{"compound": "amorphous LaAlO3", "system": "reaction La-O + CH3OH → La-OCH3 + H-O of one molecule with one La-O bond, at one 2.33 Å bond picked as typical, with the attacked La bonded to 7 O, and the leaving O to 1 Al and 2 La at angles of 98° and 131° to the bond", "method": "transition-state theory on r2SCAN+rVV10", "remark": "not checked against measurements; a learned potential made the glass; other bonds change too; may be several orders of magnitude too high; the search is unsure in glasses with a metal; the attacked bond doesn't fully break; includes a lasting rearrangement of the glass; a higher saddle may lie on the way; no tunnelling or back reaction", "log₁₀ k_eff (effective rate per bond in s⁻¹, equilibrium with 1 bar gas, 25 °C)": -28.1}
{"compound": "W on the Cu site at the CSL interface between Al-terminated θ-CuAl2(001) and Ta-terminated TaN(0001) in the WC structure", "system": "one solute atom per 1.08 nm², matched at 3:15 surface cells, rotated by 15°, TaN strained by 0.1% and -3.7%", "method": "DFT (PBEsol)", "remark": "not checked against measurements; an idealized interface, with no sites tried inside the TaN", "E_seg at the most stable segregation site, relative to a substitutional site in bulk CuAl2 (negative if bound) [eV]": -1.21}